DFT results

rev-vdW-DF2 predicts that the reaction PH* → H* + P* on Mo(110) (remark: this method missed its lab check) has an ETS − EIS, with the adsorbed reactant as initial state of 0.16 eV.
RPBE//rev-vdW-DF2 predicts that *CH3CHO → *CH3CO + *H over Ru(0001) has an ETS − EIS, with the adsorbed reactant as initial state of 0.06 eV and a transition-state energy relative to the gas-phase reactant of -0.14 eV.